Computed values

tetragonal Rh₃Al (space group I4/mmm, tetragonal), Hg at the Al position (Hg_Al), 1 in every 8 substituted / DFT (r2SCAN) / density of states within about 0.4 eV of the Fermi energy: 0.818 states/eV per atom
orthorhombic Ga₄Al₂P₄SbAs (space group Cmmm, orthorhombic) / hybrid DFT (HSE06) / density of states within about 0.4 eV of the Fermi energy: 0.355 states/eV per atom
tetragonal TiAu₂ (space group I4/mmm, tetragonal), Fe at the Ti position (Fe_Ti), 1 in every 9 substituted / OFR2 / density of states within about 0.4 eV of the Fermi energy: 0.591 states/eV per atom / spin polarisation near the Fermi level: 16.48 % / total spin magnetic moment of the cell: 6.197 μB / largest on-site spin moment: 3.166 μB
MnV3Cr3Ru (space group Pmmm) / OFR2 / density of states within about 0.4 eV of the Fermi energy: 0.721 states/eV per atom
monoclinic Ti₆As₂O (space group C2/m, monoclinic) / DFT (LDA) / density of states within about 0.4 eV of the Fermi energy: 0.747 states/eV per atom
tetragonal W₂Rh₃Zn (space group P4/mmm, tetragonal), neutral W on the Zn site (W_Zn), periodic cell with 24 atoms / SOGGA / density of states within about 0.4 eV of the Fermi energy: 0.505 states/eV per atom
monoclinic Y₄AlSe₂ (space group P2₁/m, monoclinic), neutral Y-site vacancy (V_Y) (next to 2 Al and 2 Se), periodic cell with 28 atoms / DFT (LDA) / density of states within about 0.4 eV of the Fermi energy: 0.715 states/eV per atom
tetragonal LaYAl₂ (space group I4/mmm, tetragonal) / hybrid DFT (HSE06) / density of states within about 0.4 eV of the Fermi energy: 0.286 states/eV per atom
tetragonal RuNiCu₄Al₆ (space group P4mm, tetragonal), neutral Ru on the Cu site (Ru_Cu) (site 2 of 4), periodic cell with 48 atoms / OFR2 / density of states within about 0.4 eV of the Fermi energy: 0.259 states/eV per atom
trigonal Hf₄S₃Se₃Te₂ (space group P3m1, trigonal) / TM / density of states within about 0.4 eV of the Fermi energy: 0.220 states/eV per atom
rhombohedral MnGa (space group R-3m, rhombohedral), Cu at the Mn position (Cu_Mn) (site 1 of 3), 1 in every 13 substituted / DFT-PBEsol / density of states within about 0.4 eV of the Fermi energy: 0.811 states/eV per atom / spin polarisation near the Fermi level: 1.85 % / total spin magnetic moment of the cell: 26.6 μB / largest on-site spin moment: 2.563 μB
tetragonal Rb₂Sc₂Bi₂Se (space group I4/mmm, tetragonal), neutral Se-site vacancy (V_Se), periodic cell with 35 atoms / hybrid DFT (HSE06) / density of states within about 0.4 eV of the Fermi energy: 0.217 states/eV per atom
monoclinic Au₄In₃SnSb₄ (space group Cm, monoclinic), neutral Sn on the Sb site (Sn_Sb) (site 2 of 4), periodic cell with 36 atoms / DFT-PBEsol / density of states within about 0.4 eV of the Fermi energy: 0.381 states/eV per atom
monoclinic Ba₂AgB₂O₆ (space group C2/m, monoclinic), Ge at the B position (Ge_B), 1 in every 6 substituted / DFT (r2SCAN) (remark: doubtful: the average over energy may be far from the value at the Fermi level itself, and can even change the other way) / density of states within about 0.4 eV of the Fermi energy: 0.126 states/eV per atom
Nb₂AlC MAX phase, Be at the Al position (Be_Al), 1 in every 8 substituted / DFT (r2SCAN) / density of states within about 0.4 eV of the Fermi energy: 0.346 states/eV per atom
corundum-type Ti2O3 (space group R-3c) / DFT (LDA) / density of states within about 0.4 eV of the Fermi energy: 0.588 states/eV per atom